First-principles data

crystal & symmetry & case & theory & result \\
\hline
Ba$_4$As$_2$HBr & R$\bar{3}$m, no. 166 & -1.5% biaxial strain in the (0001) plane & r2SCAN & lowest optical-branch frequency at the BZ center (negative for an imaginary mode) 30.14 1/cm; average electronic part of the relative permittivity 5.822; polarization-averaged long-wavelength refractive index 2.413 \\
RbBeCl3 & Cmc21 & +2.4% uniaxial strain along [001] & PBEsol & lowest optical-branch frequency at the BZ center (negative for an imaginary mode) 34.81 1/cm; average electronic part of the relative permittivity 2.549; polarization-averaged long-wavelength refractive index 1.597 \\
BePbS2 & Pmc21 & - & PBEsol+U & lowest optical-branch frequency at the BZ center (negative for an imaginary mode) 36.86 1/cm \\
LaRu$_2$GeSi & I4mm, no. 107 & - & PBEsol & lowest optical-branch frequency at the BZ center (negative for an imaginary mode) 117.2 1/cm; ab-plane electron-phonon resistivity at 300 K 26.35 μΩ·cm; e-ph resistivity at 300 K (I ∥ c) 9.292 μΩ·cm; e-ph coupling constant 0.246; electron MFP at 300 K 9.947 nm \\
LaInSe$_3$ & Pnma, no. 62 & on the lattice of LaLuSe3 & PBEsol & lowest optical-branch frequency at the BZ center (negative for an imaginary mode) 28.34 1/cm \\
LaHgSbO & P4/nmm, no. 129 & on the lattice of LaHgAsO & r2SCAN & lowest optical-branch frequency at the BZ center (negative for an imaginary mode) 48.96 1/cm \\
CdO & R3m, no. 160 & +2% uniaxial strain along [0001] & r2SCAN & lowest optical-branch frequency at the BZ center (negative for an imaginary mode) 43.61 1/cm \\
CdPb$_3$S$_2$Se$_2$ & Pmm2, no. 25 & - & PET-OMAD-S (machine-learned potential) & lowest optical-branch frequency at the BZ center (negative for an imaginary mode) 26.22 1/cm \\
LaBiO$_2$Se & P2$_1$/m, no. 11 & -3% uniaxial strain along [001] & PBEsol & lowest optical-branch frequency at the BZ center (negative for an imaginary mode) 65.04 1/cm; average electronic part of the relative permittivity 7.393; polarization-averaged long-wavelength refractive index 2.719 \\
Lu$_3$InS$_6$ & R3, no. 146 & on the lattice of Y3InS6 & PBEsol & lowest optical-branch frequency at the BZ center (negative for an imaginary mode) 65.14 1/cm; average electronic part of the relative permittivity 7.244; polarization-averaged long-wavelength refractive index 2.691; birefringence Δn (n$_e$ − n$_o$) -0.024 \\
Nb$_2$Fe$_3$Co & R$\bar{3}$m, no. 166 & - & MACE-MPA-0 (machine-learned potential) & lowest optical-branch frequency at the BZ center (negative for an imaginary mode) 106.3 1/cm \\
TaMoSi2As2 & P4mm & - & PBEsol & lowest optical-branch frequency at the BZ center (negative for an imaginary mode) 120.2 1/cm \\
Cr$_4$NiGaS$_8$ & F$\bar{4}$3m, no. 216 & - & PBEsol & lowest optical-branch frequency at the BZ center (negative for an imaginary mode) 88.05 1/cm \\
TiPt$_2$In & P4/mmm, no. 123 & on the lattice of ScPt2In & PET-MAD-S 1.6 (machine-learned potential) & lowest optical-branch frequency at the BZ center (negative for an imaginary mode) 41.20 1/cm \\
Zn$_5$Se$_4$Te & R3m, no. 160 & - & SevenNet-0 (machine-learned potential) & lowest optical-branch frequency at the BZ center (negative for an imaginary mode) 30.22 1/cm \\
Ta2NbWRu2 & Cmmm & +1.5% uniaxial strain along [001] & HSE06 & lowest optical-branch frequency at the BZ center (negative for an imaginary mode) 99.23 1/cm \\
CaCuAl$_4$Ge$_2$ & R$\bar{3}$m, no. 166 & on the lattice of CaAuAl4Ge2 & PBEsol & lowest optical-branch frequency at the BZ center (negative for an imaginary mode) 73.90 1/cm \\
ScAl3N4 & P3m1 & +0.5% biaxial strain in the (0001) plane & PBEsol & lowest optical-branch frequency at the BZ center (negative for an imaginary mode) 123.2 1/cm; mean phonon thermal conductivity κ$_{ph}$ at a temperature of 300 K 86.80 W/mK; κ$_L$ (⊥ c, 300 K) 109.4 W/mK; κ$_L$,c(300 K) 41.64 W/mK; mean κ$_{lat}$ of the monoisotopic crystal at T = 300 K 86.86 W/mK \\
h-BN & P6$_3$/mmc, no. 194 & -0.75% uniaxial strain along [1-100] & r2SCAN+rVV10 & lowest optical-branch frequency at the BZ center (negative for an imaginary mode) 51.76 1/cm \\
Sc4CuPd3 & P4/mmm & - & PBEsol & lowest optical-branch frequency at the BZ center (negative for an imaginary mode) 65.41 1/cm; ab-plane electron-phonon resistivity at 300 K 13.38 μΩ·cm; e-ph resistivity at 300 K (I ∥ c) 31.66 μΩ·cm; e-ph coupling constant 0.345; electron MFP at 300 K 6.901 nm \\
Li$_2$TeIBr$_5$ & Cm, no. 8 & +1% uniaxial strain along [100] & HSE06+D3 & lowest optical-branch frequency at the BZ center (negative for an imaginary mode) 53.95 1/cm \\
AgAlTe$_2$ & P3m1, no. 156 & - & r2SCAN & lowest optical-branch frequency at the BZ center (negative for an imaginary mode) 54.69 1/cm \\
NbAu$_4$ & I4/m, no. 87 & - & HSE06 & lowest optical-branch frequency at the BZ center (negative for an imaginary mode) 81.97 1/cm \\
RhPdAs & P4/nmm, no. 129 & - & PET-MAD-S 1.6 (machine-learned potential) & lowest optical-branch frequency at the BZ center (negative for an imaginary mode) 50.52 1/cm \\
Cu3Sn & P63/mmc & - & PET-MAD-S 1.6 (machine-learned potential) & lowest optical-branch frequency at the BZ center (negative for an imaginary mode) 74.74 1/cm \\
GeBiTe$_3$ & R$\bar{3}$, no. 148 & +3% uniaxial strain along [1-100] & r2SCAN+D3(BJ) & lowest optical-branch frequency at the BZ center (negative for an imaginary mode) 30.65 1/cm \\
RbNaTeCl$_6$ & P312, no. 149 & -1.2% uniaxial strain along [1-100] & r2SCAN & lowest optical-branch frequency at the BZ center (negative for an imaginary mode) 20.83 1/cm; average electronic part of the relative permittivity 2.767; polarization-averaged long-wavelength refractive index 1.663 \\
3R-NbSe2 & R3m & -1% uniaxial strain along [11-20] & r2SCAN+D3(BJ) & lowest optical-branch frequency at the BZ center (negative for an imaginary mode) 134.7 1/cm \\
Sr$_2$GeO$_4$ & Ama2, no. 40 & - & r2SCAN & lowest optical-branch frequency at the BZ center (negative for an imaginary mode) 71.71 1/cm; average electronic part of the relative permittivity 3.171; polarization-averaged long-wavelength refractive index 1.781 \\
RhSn2 & I4/mcm & +2% biaxial strain in the (001) plane & vdW-DF-cx & lowest optical-branch frequency at the BZ center (negative for an imaginary mode) 80.73 1/cm \\
In2Ga2PAs3 & P3m1 & at 6 GPa & PBEsol & lowest optical-branch frequency at the BZ center (negative for an imaginary mode) 31.34 1/cm \\
Mg$_2$Pd$_3$As & R$\bar{3}$m, no. 166 & - & PBEsol & lowest optical-branch frequency at the BZ center (negative for an imaginary mode) -52.70 1/cm \\